We ran DFT (LDA) on a freestanding sheet of ordered GaSe₀.₅S₀.₅ in R3m, No. 160 (1-layer-thick film) (remark: doubtful) and found that its IP is 6.26 eV.